Simulation summary

Task: estimate the LAK on r2SCAN geometries result for an O atom (bonded to 1 In, 2 Ga and 1 Zn; 2.91 Å from the defect) at an O vacancy (charge 0; the missing O was bonded to 2 In, 1 Ga and 1 Zn; nearest metals Ga at 1.5 Å, Zn at 1.8 Å, In at 2.0 Å, In at 2.5 Å and Zn at 3.3 Å) in melt-quenched amorphous InGaZnO4 (quench rate 3 K/ps) (remark: such values missed their lab check; a learned potential made the glass).
Answer: quadrupole coupling C_Q of ¹⁷O 2.96 MHz